Calculated properties

With r2SCAN, we obtain for an In atom (neighbours O at 2.08, 2.11, 2.13, 2.16 and 2.18 Å; nearest metal Zn at 3.06 Å) in a-InGaZnO4 (cooling rate 270 K/ps) (non-defective cell, melt-quench realization 4) (remark: not checked against measurements; a learned potential made the glass) an In 1s binding energy shift in the initial-state approximation, relative to the In mean in the pristine film of 0.15 eV.
Calculations on an In atom (with a share of the trapped electrons; neighbours O at 2.07, 2.22, 2.23, 2.36 and 2.42 Å; nearest metal In at 3.01 Å; 2.06 Å from the defect) at an O vacancy (charge 0; the missing O was bonded to 4 In; nearest metals In at 1.7 Å, In at 1.9 Å, In at 2.1 Å, In at 2.6 Å and Zn at 3.2 Å) in amorphous 5:1:3 indium-gallium-zinc oxide with r2SCAN (remark: not checked against measurements; a learned potential made the glass; it may ionize in a larger cell; with the core hole its sign may differ) yield an In 1s binding energy shift in the initial-state approximation, relative to the In mean in the pristine film of 0.36 eV and an In 1s binding energy shift in the initial-state approximation, relative to the same atom without the defect of 0.43 eV.
Calculations on an In atom (bonded to 4 O; to 5 O without the defect; 3.42 Å from the defect) at an O vacancy (charge 0; the missing O was bonded to 3 In; nearest metals In at 1.5 Å, In at 2.0 Å, In at 2.3 Å, In at 3.4 Å and In at 3.6 Å) in non-crystalline In2O3 with r2SCAN (remark: not checked against measurements; a learned potential made the glass; it may ionize in a larger cell; with the core hole its sign may differ) yield an In 1s binding energy shift in the initial-state approximation, relative to the In mean in the pristine film of 0.27 eV and an In 1s binding energy shift in the initial-state approximation, relative to the same atom without the defect of -0.01 eV.
Calculations on an In atom (bonded to 6 O; 3.79 Å from the defect) at an O vacancy (charge 0; the missing O was bonded to 3 In and 1 Ga; nearest metals Ga at 1.4 Å, In at 1.8 Å, In at 2.3 Å, In at 2.9 Å and Ga at 3.7 Å) in amorphous 3:2:1 indium-gallium-zinc oxide with r2SCAN (remark: not checked against measurements; a learned potential made the glass; the structure isn't a minimum in HSE06; with the core hole its sign may differ) yield an In 1s binding energy shift in the initial-state approximation, relative to the In mean in the pristine film of -0.15 eV and an In 1s binding energy shift in the initial-state approximation, relative to the same atom without the defect of -0.16 eV.
Calculations on an In atom (bonded to 5 O; 3.49 Å from the defect) at an O vacancy (charge 0; the missing O was bonded to 1 In and 2 Ga; nearest metals Ga at 1.6 Å, Ga at 1.9 Å, In at 2.0 Å, Ga at 3.2 Å and In at 3.2 Å) in amorphous indium gallium oxide with an atomic In:Ga ratio of 3:1 with r2SCAN (remark: not checked against measurements; a learned potential made the glass; with the core hole its sign may differ) yield an In 1s binding energy shift in the initial-state approximation, relative to the In mean in the pristine film of -0.49 eV and an In 1s binding energy shift in the initial-state approximation, relative to the same atom without the defect of -0.14 eV.
With r2SCAN, we obtain for an In atom (bonded to 5 O; 2.77 Å from the defect) at an O vacancy holding two H (charge 0; as two H on metals; the missing O was bonded to 4 In; nearest metals In at 2.1 Å, In at 2.2 Å, In at 2.7 Å, In at 3.0 Å and In at 3.5 Å) in amorphous indium zinc oxide with an atomic In:Zn ratio of 2:1 (remark: not checked against measurements; a learned potential made the glass; the structure isn't a minimum in HSE06; with the core hole its sign may differ) an In 1s binding energy shift in the initial-state approximation, relative to the In mean in the pristine film of 0.06 eV and an In 1s binding energy shift in the initial-state approximation, relative to the same atom without the defect of 0.16 eV.
With r2SCAN, we obtain for an In atom (bonded to 5 O; 2.81 Å from the defect) at an O vacancy holding one H (charge +1; as H on metal; the missing O was bonded to 2 In, 1 Ga and 1 Zn; nearest metals Ga at 2.0 Å, Zn at 2.2 Å, In at 2.4 Å, In at 2.6 Å and In at 2.8 Å) in amorphous 4:1:1 indium-gallium-zinc oxide (remark: not checked against measurements; a learned potential made the glass; without the cell's charged background, about 0.2 eV higher per unit of positive charge; with the core hole its sign may differ) an In 1s binding energy shift in the initial-state approximation, relative to the In mean in the pristine film of 0.31 eV and an In 1s binding energy shift in the initial-state approximation, relative to the same atom without the defect of 0.12 eV.
Calculations on an In atom (bonded to 6 O; 3.68 Å from the defect) at an O vacancy (charge +2; the missing O was bonded to 2 In, 1 Ga and 1 Zn; nearest metals Zn at 2.2 Å, Ga at 2.4 Å, In at 2.4 Å, In at 2.6 Å and Zn at 3.5 Å) in amorphous 2:1:1 indium-gallium-zinc oxide with r2SCAN (remark: not checked against measurements; a learned potential made the glass; without the cell's charged background, about 0.2 eV higher per unit of positive charge; with the core hole its sign may differ) yield an In 1s binding energy shift in the initial-state approximation, relative to the In mean in the pristine film of -0.11 eV and an In 1s binding energy shift in the initial-state approximation, relative to the same atom without the defect of 0.18 eV.
Calculations on an In atom (bonded to 5 O; 3.71 Å from the defect) at an O vacancy holding one H (charge -1; as H on metal; the missing O was bonded to 2 In and 1 Zn; nearest metals Ga at 1.1 Å, Zn at 1.8 Å, Zn at 2.0 Å, In at 3.3 Å and Zn at 3.4 Å) in amorphous 3:1:1 indium-gallium-zinc oxide with r2SCAN (remark: not checked against measurements; a learned potential made the glass; it may ionize in a larger cell; metals trap two of the electrons, and in HSE06 such forms are almost never as stable as charge +1; without the cell's charged background, about 0.2 eV higher per unit of positive charge; with the core hole its sign may differ) yield an In 1s binding energy shift in the initial-state approximation, relative to the In mean in the pristine film of 0.31 eV and an In 1s binding energy shift in the initial-state approximation, relative to the same atom without the defect of 0.03 eV.
Calculations on an In atom (bonded to 6 O; to 5 O without the defect; 3.37 Å from the defect) at an O vacancy (charge +2; the missing O was bonded to 3 In; nearest metals In at 2.3 Å, In at 2.3 Å, In at 2.5 Å, In at 3.1 Å and In at 3.2 Å) in amorphous 10:1:1 indium-gallium-zinc oxide with r2SCAN (remark: not checked against measurements; a learned potential made the glass; without the cell's charged background, about 0.2 eV higher per unit of positive charge; with the core hole its sign may differ) yield an In 1s binding energy shift in the initial-state approximation, relative to the In mean in the pristine film of -0.13 eV and an In 1s binding energy shift in the initial-state approximation, relative to the same atom without the defect of -0.16 eV.
With r2SCAN, we obtain for an In atom (bonded to 5 O; 3.30 Å from the defect) at an O vacancy holding two H (charge 0; as two H on metals; the missing O was bonded to 4 In; nearest metals In at 1.9 Å, In at 2.2 Å, In at 2.4 Å, In at 2.4 Å and Ga at 3.4 Å) in amorphous In-Ga-Zn oxide (In:Ga:Zn = 3:1:2) (remark: not checked against measurements; a learned potential made the glass; with the core hole its sign may differ) an In 1s binding energy shift in the initial-state approximation, relative to the In mean in the pristine film of 0.01 eV and an In 1s binding energy shift in the initial-state approximation, relative to the same atom without the defect of -0.19 eV.
Calculations on an In atom (bonded to 5 O; to 6 O without the defect; 2.82 Å from the defect) at an O vacancy (charge +2; the missing O was bonded to 1 In and 2 Ga; nearest metals Ga at 1.7 Å, Ga at 2.1 Å, In at 2.8 Å, Zn at 3.0 Å and Ga at 3.4 Å) in amorphous 1:4:1 indium-gallium-zinc oxide with r2SCAN (remark: not checked against measurements; a learned potential made the glass; without the cell's charged background, about 0.2 eV higher per unit of positive charge; with the core hole its sign may differ) yield an In 1s binding energy shift in the initial-state approximation, relative to the In mean in the pristine film of -0.14 eV and an In 1s binding energy shift in the initial-state approximation, relative to the same atom without the defect of -0.26 eV.
Calculations on an In atom (neighbours O at 2.09, 2.12, 2.13, 2.15, 2.24 and 2.32 Å; nearest metal Ga at 2.96 Å) in amorphous 2:2:1 indium-gallium-zinc oxide (non-defective cell, melt-quench realization 5) with r2SCAN (remark: not checked against measurements; a learned potential made the glass) yield an In 1s binding energy shift in the initial-state approximation, relative to the In mean in the pristine film of -0.48 eV.
With r2SCAN, we obtain for an In atom (bonded to 6 O; to 5 O without the defect; 2.72 Å from the defect) at interstitial H (charge +1; as a hydroxyl; nearest metals Zn at 2.1 Å, Zn at 2.4 Å, In at 2.6 Å, In at 2.7 Å and Zn at 2.7 Å) in amorphous indium zinc oxide with an atomic In:Zn ratio of 1:3 (remark: not checked against measurements; a learned potential made the glass; includes a lasting rearrangement of the glass; without the cell's charged background, about 0.2 eV higher per unit of positive charge; with the core hole its sign may differ) an In 1s binding energy shift in the initial-state approximation, relative to the In mean in the pristine film of 0.09 eV and an In 1s binding energy shift in the initial-state approximation, relative to the same atom without the defect of -0.17 eV.
With r2SCAN, we obtain for an In atom (bonded to 5 O and 1 H; to 6 O without the defect; 2.05 Å from the defect) at an O vacancy holding one H (charge +1; as H on metal; the missing O was bonded to 3 In and 1 Ga; nearest metals Ga at 1.8 Å, In at 2.3 Å, In at 2.4 Å, Ga at 3.2 Å and In at 3.3 Å) in amorphous In-Ga oxide (In:Ga = 1:1) (remark: not checked against measurements; a learned potential made the glass; without the cell's charged background, about 0.2 eV higher per unit of positive charge; with the core hole its sign may differ) an In 1s binding energy shift in the initial-state approximation, relative to the In mean in the pristine film of 0.42 eV and an In 1s binding energy shift in the initial-state approximation, relative to the same atom without the defect of 0.24 eV.
Calculations on an In atom (neighbours O at 2.10, 2.19, 2.22, 2.27 and 2.28 Å; H at 1.89 Å; nearest metal In at 3.24 Å; 1.89 Å from the defect) at an O vacancy holding two H (charge 0; as two H on metals; the missing O was bonded to 2 In and 2 Zn; nearest metals In at 2.2 Å, In at 2.2 Å, Zn at 2.6 Å, Zn at 3.1 Å and In at 3.7 Å) in amorphous 2:1:2 indium-gallium-zinc oxide with r2SCAN (remark: not checked against measurements; a learned potential made the glass; with the core hole its sign may differ) yield an In 1s binding energy shift in the initial-state approximation, relative to the In mean in the pristine film of 0.10 eV and an In 1s binding energy shift in the initial-state approximation, relative to the same atom without the defect of -0.13 eV.